compound	symmetry	case	method	remark	surface energy γ [J/m²]
Nb2WCN2(11-20) slab	P3m1, trigonal	thickness t = 7.4 Å	DFT (r2SCAN)	doubtful: it includes the strain energy of another functional's geometry	3.32
TaWMo	I4mm	(110) surface, 11.2 Å film	PET-OMAD-S (machine-learned potential)	-	3.12